First-principles data

| Compound | Case | Functional | Remark | Result |
|---|---|---|---|---|
| non-crystalline In–Ga–Zn oxide with [In]:[Ga]:[Zn] = 5:1:6 | In atom (bonded to 5 O; 3.76 Å from the defect) at interstitial H (charge +1; as a hydroxyl; nearest metals Zn at 2.2 Å, Zn at 2.5 Å, In at 2.6 Å, In at 2.7 Å and Ga at 2.9 Å) | HSE06 on r2SCAN geometries | such values missed their lab check, which had only other elements; a learned potential made the glass; the sign means little, as η is near 1 | quadrupole coupling constant C_Q of ¹¹⁵In 184 MHz |
| amorphous In-Ga-Zn oxide (In:Ga:Zn = 10:1:1) | In atom (with a share of the trapped electrons; neighbours O at 2.12, 2.18, 2.31 and 2.33 Å; nearest metal In at 3.03 Å; 3.92 Å from the defect) at interstitial H (charge -1; as a hydroxyl; nearest metals In at 2.6 Å, In at 2.6 Å, In at 2.8 Å, In at 2.9 Å and In at 3.0 Å) | LAK on r2SCAN geometries | such values missed their lab check, which had only other elements; a learned potential made the glass; it may ionize in a larger cell; metals trap two of the electrons, and in HSE06 such forms are almost never as stable as charge +1; includes a lasting rearrangement of the glass | quadrupole coupling constant C_Q of ¹¹⁵In 197 MHz; EFG tensor asymmetry 0.42 |
| amorphous In-Ga-Zn oxide (In:Ga:Zn = 1:2:1) | In atom (bonded to 6 O at 2.10 to 2.42 Å), defect-free, quenched sample 3 | LAK on r2SCAN geometries | such values missed their lab check, which had only other elements; a learned potential made the glass; the sign means little, as η is near 1 | quadrupole coupling constant C_Q of ¹¹⁵In 94 MHz |
| InGaZnO4 (amorphous, low density, 5.53 g/cm³) | In atom (neighbours O at 2.12, 2.17, 2.19, 2.24, 2.24 and 2.25 Å; nearest metal In at 3.19 Å; 2.73 Å from the defect) at interstitial H (charge +1; as a hydroxyl; nearest metals In at 2.7 Å, In at 2.7 Å, Ga at 2.9 Å, In at 3.6 Å and Ga at 4.0 Å) | LAK on r2SCAN geometries | such values missed their lab check, which had only other elements; a learned potential made the glass; the sign means little, as η is near 1 | quadrupole coupling constant C_Q of ¹¹⁵In -159 MHz; EFG tensor asymmetry 0.93 |
| non-crystalline In–Ga–Zn oxide with [In]:[Ga]:[Zn] = 1:1:2 | In atom (bonded to 4 O; to 5 O without the defect; 2.91 Å from the defect) at an O vacancy (charge 0; the missing O was bonded to 3 In and 1 Zn; nearest metals In at 1.8 Å, Zn at 1.8 Å, In at 2.2 Å, In at 2.9 Å and Zn at 3.7 Å) | HSE06 on r2SCAN geometries | such values missed their lab check, which had only other elements; a learned potential made the glass | quadrupole coupling constant C_Q of ¹¹⁵In -420 MHz |
| amorphous In-Ga oxide (In:Ga = 1:1) | In atom (bonded to 5 O at 2.02 to 2.25 Å), defect-free, quenched sample 2 | HSE06 on r2SCAN geometries | such values missed their lab check, which had only other elements; a learned potential made the glass; the sign means little, as η is near 1 | quadrupole coupling constant C_Q of ¹¹⁵In 354 MHz |
| indium zinc oxide (amorphous, 1 In per 1 Zn) | In atom (bonded to 6 O; 3.88 Å from the defect) at interstitial H (charge -1; as H on metal; nearest metals In at 2.0 Å, In at 2.0 Å, Zn at 2.8 Å, In at 2.9 Å and In at 3.8 Å) | r²SCAN | such values missed their lab check, which had only other elements; a learned potential made the glass; usually not the lowest form at this charge | quadrupole coupling constant C_Q of ¹¹⁵In -178 MHz; EFG tensor asymmetry 0.77 |
| indium zinc oxide (amorphous, 2 In per 1 Zn) | In atom (bonded to 5 O; 3.17 Å from the defect) at an O vacancy (charge +2; the missing O was bonded to 3 In and 1 Zn; nearest metals Zn at 1.9 Å, In at 2.3 Å, In at 2.6 Å, In at 2.7 Å and In at 3.2 Å) | HSE06 on r2SCAN geometries | such values missed their lab check, which had only other elements; a learned potential made the glass | quadrupole coupling constant C_Q of ¹¹⁵In -249 MHz |
| amorphous In-Ga-Zn oxide (In:Ga:Zn = 3:1:1) | In atom (neighbours O at 2.10, 2.11, 2.20 and 2.21 Å; H at 1.82 Å; nearest metal In at 3.24 Å; 1.82 Å from the defect) at an O vacancy holding one H (charge +1; as H on metal; the missing O was bonded to 1 In and 3 Zn; nearest metals Zn at 2.0 Å, Zn at 2.1 Å, Zn at 2.4 Å, In at 2.5 Å and In at 3.0 Å) | HSE06 on r2SCAN geometries | such values missed their lab check, which had only other elements; a learned potential made the glass | quadrupole coupling constant C_Q of ¹¹⁵In -124 MHz; EFG tensor asymmetry 0.67 |
| indium gallium oxide (amorphous, 3 In per 1 Ga) | In atom (bonded to 5 O; 3.00 Å from the defect) at an O vacancy holding one H (charge -1; as H on metal; the missing O was bonded to 1 In and 2 Ga; nearest metals Ga at 1.7 Å, Ga at 1.9 Å, In at 2.0 Å, In at 3.2 Å and Ga at 3.2 Å) | LAK on r2SCAN geometries | such values missed their lab check, which had only other elements; a learned potential made the glass; it may ionize in a larger cell; metals trap two of the electrons, and in HSE06 such forms are almost never as stable as charge +1 | quadrupole coupling constant C_Q of ¹¹⁵In -175 MHz |
| amorphous In-Ga-Zn oxide (In:Ga:Zn = 2:1:2) | In atom (neighbours O at 2.03, 2.04, 2.10, 2.22 and 2.53 Å; nearest metal Zn at 3.04 Å; 2.27 Å from the defect) at an O vacancy (charge +2; the missing O was bonded to 2 In and 2 Zn; nearest metals Zn at 1.8 Å, In at 2.3 Å, Zn at 2.9 Å, In at 2.9 Å and Zn at 3.2 Å) | r²SCAN | such values missed their lab check, which had only other elements; a learned potential made the glass | quadrupole coupling constant C_Q of ¹¹⁵In -377 MHz; EFG tensor asymmetry 0.55 |
| non-crystalline In–Ga–Zn oxide with [In]:[Ga]:[Zn] = 4:1:1 | In atom (bonded to 6 O at 2.13 to 2.30 Å), undefected host, quenched structure no. 2 | HSE06 on r2SCAN geometries | such values missed their lab check, which had only other elements; a learned potential made the glass | quadrupole coupling constant C_Q of ¹¹⁵In 168 MHz |